First-principles data

According to r2SCAN+rVV10, single Cs atom on freestanding 1H-WSe2 monolayer with one Se vacancy in the top Se layer (transition state for permeation through the layer) has an out-of-plane position relative to the sheet center plane of -1.36 Å, a Cs Bader charge of 0.57 e, a Hirshfeld-partitioned spin magnetization on Cs of 0.08 μ_B, a spin moment of the whole cell (N↑ − N↓) of 1 μ_B, a closest Cs–Se distance of 2.72 Å and a closest Cs–W distance of 2.75 Å.